First-principles data

formula & symmetry & system & theory & remark & result \\
\hline
HfV6Sn6 & P6/mmm & (10-11) surface, 4.1 Å film & DFT-PBEsol & - & density of electronic states g(E) within roughly 0.2 eV on either side of the Fermi level 0.985 states/eV per atom \\
ordered Cs$_{1.5}$Rb$_{0.5}$Te & P-4m2 & Br dopant on a Te site, 1 in 8 & DFT-r2SCAN & doubtful: the moment doesn't fit the electron count, so bands are partly filled on this k-mesh & net spin magnetisation per cell 0.750 μB; highest spin magnetic moment among all atomic sites 0.024 μB \\